DFT results

With r²SCAN+rVV10, we obtain for the band of the Si-O stretch of OH bonded to Hf and Si (one mode per cell) at the reacting site after the step O-Hf(NEtMe)(OH)2* + H2O → O-Hf(OH)3* + HNEtMe (earlier: Hf(NEtMe)4 binds at O-H and loses NEtMe as HNEtMe, then H2O replaces the grafted group's NEtMe with OH, releasing HNEtMe (twice)) on OH-terminated α-cristobalite SiO$_{2}$(101) with 4.9 single Si-OH groups per nm² (1.6 nm² supercell) (remark: the product may have lower forms) an avg. bond length (stretching bonds) of 1.668 Å and a bond-projected interatomic force constant in Cartesian coordinates of 19.9 eV/Å².